Computed values

Ga₄Se₃Te (P3m1, #156), +2.4% strain applied along the [11-20] axis by PBE+D3(BJ) -> mean transverse strain -0.552 %
AlGaO₃ (R3c, #161), +0.8% strain applied along the [0001] axis by PBEsol -> mean transverse strain -0.163 %